LaRu6Pd2Ga8 (space group I4/mmm); a learned potential, at 300 K with vibrations, on a structure that the potential relaxed and DFT didn't; volume at 300 K with vibrations by a learned potential: 15.41 Å³ per atom